Simulation summary

the reaction MoOCl4(g) + 1/2 CH3CH(CH3)OH(g) → Mo(s) + 3/2 CO(g) + 4 HCl(g) by CCSD(T) with measured sublimation enthalpies → reaction enthalpy at 298 K 1.31 eV